First-principles data

compound  symmetry  measured  method  result
Zn₂Fe₂Ge  P3̄m1, trigonal  -  PET-OMat-S (machine-learned potential)  shear modulus (VRH average) 35.06 GPa; polycrystalline Young's modulus (Hill) 94.57 GPa; c11 179.0 GPa; c12 110.0 GPa; c13 44.18 GPa; c33 189.2 GPa
CdBaO₂  P3₁21, trigonal  -  PBEsol  shear modulus (VRH average) 17.47 GPa; polycrystalline Young's modulus (Hill) 48.66 GPa; c11 105.7 GPa; c12 74.96 GPa; c13 57.47 GPa
PdMg₃Ca₂  R3̄m, rhombohedral  -  SevenNet-l3i5 (machine-learned potential)  shear modulus (VRH average) 14.65 GPa; polycrystalline Young's modulus (Hill) 38.86 GPa; c11 55.16 GPa; c12 28.85 GPa; c13 26.37 GPa; c33 62.27 GPa
HgZn₂STe₂  Imm2, orthorhombic  -  MACE-MPA-0 (machine-learned potential)  shear modulus (VRH average) 18.08 GPa; polycrystalline Young's modulus (Hill) 47.82 GPa; VRH Poisson's ratio 0.323; longitudinal wave speed c_L in a polycrystal 3.403 km s⁻¹; v_t (polycrystal) 1.741 km s⁻¹; Debye temperature from elastic constants 189.6 K
Al₂Ga₃P₃N₂  R3m, rhombohedral  -  PET-OMAD-S (machine-learned potential)  shear modulus (VRH average) 53.13 GPa; polycrystalline Young's modulus (Hill) 136.1 GPa; c11 173.9 GPa; c12 63.15 GPa; c13 57.41 GPa; c33 233.5 GPa
Ba₃SiSe₄O  R3m, rhombohedral  -  MACE-MPA-0 (machine-learned potential)  shear modulus (VRH average) 15.06 GPa; polycrystalline Young's modulus (Hill) 39.22 GPa; c11 69.59 GPa; c12 36.85 GPa; c13 19.71 GPa; c33 34.19 GPa
ZnLiNaSiSe₄  Pc, monoclinic  -  PBEsol  shear modulus (VRH average) 11.38 GPa; polycrystalline Young's modulus (Hill) 30.72 GPa; VRH Poisson's ratio 0.350; longitudinal wave speed c_L in a polycrystal 3.639 km s⁻¹; v_t (polycrystal) 1.749 km s⁻¹
Hg₄Cd₂SeS₅  Cm, monoclinic  -  MACE-MPA-0+D3(BJ) (machine-learned potential)  shear modulus (VRH average) 12.22 GPa; polycrystalline Young's modulus (Hill) 34.04 GPa; highest phonon frequency at q = 0 for the cell used in the calculation 272.6 cm^-1; formation energy referenced to the Cmc21 phases of CdHg₂S₃ and CdHg₂Se₃ 2.122 meV atom⁻¹; VRH Poisson's ratio 0.394; longitudinal wave speed c_L in a polycrystal 3.237 km s⁻¹
Mn₂GeTe₄  I4̄2m, tetragonal  -  PBEsol  shear modulus (VRH average) 11.14 GPa; polycrystalline Young's modulus (Hill) 29.07 GPa; highest spin moment of any atom 3.901 μB; VRH Poisson's ratio 0.304; longitudinal wave speed c_L in a polycrystal 2.672 km s⁻¹
ZnCuAgSiTe₄  I4̄, tetragonal  -  PET-OMAD-S (machine-learned potential)  shear modulus (VRH average) 19.75 GPa; polycrystalline Young's modulus (Hill) 52.56 GPa; c11 68.78 GPa; c12 42.59 GPa; c13 43.39 GPa; c33 69.22 GPa
Ag4Si  Im-3m  -  PBEsol  shear modulus (VRH average) 35.22 GPa; polycrystalline Young's modulus (Hill) 93.25 GPa; c11 133.3 GPa; c12 65.60 GPa; c44 36.18 GPa; VRH Poisson's ratio 0.324
Ti₃W₆Al₂Ta  Imm2, orthorhombic  -  MACE-MPA-0 (machine-learned potential)  shear modulus (VRH average) 77.79 GPa; polycrystalline Young's modulus (Hill) 206.3 GPa; highest phonon frequency at q = 0 for the cell used in the calculation 307.1 cm^-1; formation energy referenced to the Imm2 phases of TaW₂Ti and AlW₂Ti 10.92 meV atom⁻¹; VRH Poisson's ratio 0.326; longitudinal wave speed c_L in a polycrystal 4.852 km s⁻¹
InScN₂  I4₁/amd, tetragonal  -  PET-OMAD-S+D3(BJ) (machine-learned potential)  shear modulus (VRH average) 117.4 GPa; polycrystalline Young's modulus (Hill) 292.5 GPa; c11 325.7 GPa; c12 104.7 GPa; c13 130.6 GPa; c33 346.0 GPa
IrSbTe  P213  -  PET-OMAD-S (machine-learned potential)  shear modulus (VRH average) 75.76 GPa; polycrystalline Young's modulus (Hill) 189.5 GPa; c11 242.8 GPa; c12 68.87 GPa; c44 69.09 GPa; VRH Poisson's ratio 0.251
In₂B₃As₂Sb₃  Imm2, orthorhombic  -  PET-MAD-S 1.6 (machine-learned potential)  shear modulus (VRH average) 36.90 GPa; polycrystalline Young's modulus (Hill) 94.65 GPa; VRH Poisson's ratio 0.282; calculated Vickers hardness (empirical relation) 5.572 GPa; longitudinal wave speed c_L in a polycrystal 4.527 km s⁻¹; v_t (polycrystal) 2.493 km s⁻¹
Al₃BP₃As  Pmm2, orthorhombic  -  MACE-MPA-0 (machine-learned potential)  shear modulus (VRH average) 41.03 GPa; polycrystalline Young's modulus (Hill) 106.7 GPa; VRH Poisson's ratio 0.300; calculated Vickers hardness (empirical relation) 6.196 GPa; longitudinal wave speed c_L in a polycrystal 7.105 km s⁻¹; v_t (polycrystal) 3.794 km s⁻¹
Mg₂Sr₂SiGe  Pmc2₁, orthorhombic  -  PBEsol  shear modulus (VRH average) 34.63 GPa; polycrystalline Young's modulus (Hill) 82.80 GPa; highest phonon frequency at q = 0 for the cell used in the calculation 266.3 cm^-1; formation energy referenced to the Pnma phases of SrMgSi and SrMgGe 0.094 meV atom⁻¹; VRH Poisson's ratio 0.196; longitudinal wave speed c_L in a polycrystal 5.034 km s⁻¹
Sn5S4Se  R-3m  -  PET-OMAD-S (machine-learned potential)  shear modulus (VRH average) 24.74 GPa; polycrystalline Young's modulus (Hill) 65.18 GPa; c11 92.54 GPa; c12 34.88 GPa; c13 51.58 GPa; c33 73.92 GPa
zinc-blende titanium(III) nitride  -  TiN (Fm-3m): shear modulus = 176.2 GPa, Young's modulus = 350 GPa, Poisson's ratio = 0.25, longitudinal speed of sound = 9.4 km/s (Brillouin scattering), transverse speed of sound = 5.72 km/s (Brillouin scattering)  PET-OMAD-S (machine-learned potential)  shear modulus (VRH average) 71.55 GPa; polycrystalline Young's modulus (Hill) 192.2 GPa; total energy with respect to the NaCl-type structure 383.4 meV atom⁻¹; VRH Poisson's ratio 0.343; longitudinal wave speed c_L in a polycrystal 8.276 km s⁻¹; v_t (polycrystal) 4.048 km s⁻¹
MnPSe  Pmn21  -  PBEsol  shear modulus (VRH average) 137.6 GPa; polycrystalline Young's modulus (Hill) 321.4 GPa; VRH Poisson's ratio 0.168; longitudinal wave speed c_L in a polycrystal 7.286 km s⁻¹; v_t (polycrystal) 4.602 km s⁻¹
Te₂As₂S  R3̄m, rhombohedral  -  PET-OMat-S+D3(BJ) (machine-learned potential)  shear modulus (VRH average) 24.61 GPa; polycrystalline Young's modulus (Hill) 62.78 GPa; c11 115.6 GPa; c12 28.46 GPa; c13 22.35 GPa; c33 61.86 GPa
Y₂GeBr₂  R3̄m, rhombohedral  -  rVV10  shear modulus (VRH average) 17.61 GPa; polycrystalline Young's modulus (Hill) 44.37 GPa; c11 76.71 GPa; c12 21.44 GPa; c13 14.99 GPa
B2CS  I-42d  -  PET-OMat-S (machine-learned potential)  shear modulus (VRH average) 210.7 GPa; polycrystalline Young's modulus (Hill) 477.2 GPa; c11 461.0 GPa; c12 81.79 GPa; c13 91.55 GPa; c33 498.6 GPa
In₄AlP₄Bi  Imm2, orthorhombic  -  PET-OMAD-S (machine-learned potential)  shear modulus (VRH average) 23.19 GPa; polycrystalline Young's modulus (Hill) 61.57 GPa; VRH Poisson's ratio 0.328; longitudinal wave speed c_L in a polycrystal 4.186 km s⁻¹; v_t (polycrystal) 2.120 km s⁻¹; Debye temperature from elastic constants 237.7 K
Li₂RbH₃  Immm, orthorhombic  -  PET-MAD-S 1.6 (machine-learned potential)  shear modulus (VRH average) 23.20 GPa; polycrystalline Young's modulus (Hill) 52.58 GPa; VRH Poisson's ratio 0.133
Pd4AuGaP  P4/mmm  -  PBEsol  shear modulus (VRH average) 51.69 GPa; polycrystalline Young's modulus (Hill) 141.7 GPa; c11 240.7 GPa; c12 180.3 GPa; c13 134.2 GPa; c33 266.9 GPa
GaPSSe₃  P1, triclinic  -  PET-OMat-S+D3(BJ) (machine-learned potential)  shear modulus (VRH average) 18.16 GPa; polycrystalline Young's modulus (Hill) 43.83 GPa; VRH Poisson's ratio 0.207; longitudinal wave speed c_L in a polycrystal 3.412 km s⁻¹; v_t (polycrystal) 2.074 km s⁻¹; Debye temperature from elastic constants 235.8 K
Pt₄Zr₃As₄  I4̄2m, tetragonal  -  PET-OMAD-S (machine-learned potential)  shear modulus (VRH average) 34.13 GPa; polycrystalline Young's modulus (Hill) 92.95 GPa; c11 138.0 GPa; c12 95.38 GPa; c13 99.63 GPa; c33 143.8 GPa
TlAlSSe  Pm  -  PET-MAD-S 1.6+D3(BJ) (machine-learned potential)  shear modulus (VRH average) 14.97 GPa; polycrystalline Young's modulus (Hill) 38.87 GPa; VRH Poisson's ratio 0.298
vanadium diphosphide (VP₂)  C2/m, monoclinic  -  PET-OMAD-S (machine-learned potential)  shear modulus (VRH average) 114.8 GPa; polycrystalline Young's modulus (Hill) 277.4 GPa; VRH Poisson's ratio 0.208; longitudinal wave speed c_L in a polycrystal 8.126 km s⁻¹; v_t (polycrystal) 4.934 km s⁻¹; Debye temperature from elastic constants 686.0 K
HgZn3S3Se  P3m1  -  PET-OMAD-S (machine-learned potential)  shear modulus (VRH average) 26.07 GPa; polycrystalline Young's modulus (Hill) 69.21 GPa; c11 100.2 GPa; c12 51.05 GPa; c13 43.86 GPa; c33 126.2 GPa
Mg5Au3  Cmmm  -  PET-OMat-S (machine-learned potential)  shear modulus (VRH average) 26.78 GPa; polycrystalline Young's modulus (Hill) 70.08 GPa; VRH Poisson's ratio 0.308; longitudinal wave speed c_L in a polycrystal 3.512 km s⁻¹; v_t (polycrystal) 1.848 km s⁻¹; Debye temperature from elastic constants 231.1 K